Calculations on rhombohedral Li2MoBr6 [R-3] with r²SCAN+U+rVV10 yield a cell volume per atom of 25.5 Å3/atom.